First-principles data

Crystal	System	Method	Remark	Absolute IR intensity A per cell (E ∥ surface, both directions summed) [km/mol]
hydroxylated (101) face of α-cristobalite SiO2 with 4.9 OH nm⁻² present as single silanols	band of the antisymmetric deformation of CH3 bonded to N (the lower in wavenumber of 2 such; one mode per cell) at the reacting site before the step O-Hf(NEtMe)(OH)2* + H2O → O-Hf(OH)3* + HNEtMe (earlier: Hf(NEtMe)4 binds at O-H and loses NEtMe as HNEtMe, then H2O replaces the grafted group's NEtMe with OH, releasing HNEtMe (twice)), 1.6 nm² cell	PBEsol	not checked against measurements; rough, from few k-points	5.9